ZrTiAl (space group P63/mmc); DFT (r2SCAN); orbital-resolved DOS at E_F for Zr 4d (eV⁻¹ per Zr atom): 1.06; orbital-resolved DOS at E_F for Ti 3d (eV⁻¹ per Ti atom): 1.37; orbital-resolved DOS at E_F for Al 3p (eV⁻¹ per Al atom): 0.19
Gd2(CN2)NBr (space group Cmmm); DFT (r2SCAN); formation energy from the elements: -1.46 eV atom⁻¹
Ta2Nb4Si3C3 (space group C2/c, monoclinic); DFT (r2SCAN); Fermi-level density of states: 0.29 per eV per atom
Tl2UPu2Se6 (space group C2/m, monoclinic); r2SCAN+rVV10; net magnetization: 0.40 T